First-principles data

When BaMg2P2 (space group P-3m1, #164) (+0.75% biaxial strain in the (0001) plane) is calculated with DFT-LDA, the average electron effective mass is 0.38 mₑ.

We ran rev-vdW-DF2 on MnPTe3 (space group C2/m) (-2% biaxial strain in the (001) plane) and found that its distance from P to its farthest first-shell neighbor is 2.190 Å and its strain perpendicular to the (001) plane is 2.098 %.